DFT results

Task: estimate the r²SCAN result for Al₄Y₅ in P2₁/c.
Answer: nearest-neighbour Al–Al distance 2.64 Å and NN Y–Al separation 2.99 Å